crystal; symmetry; functional; V/N [Å^3/atom]
Co₃Si (cobalt silicide); Pmmn; r2SCAN; 11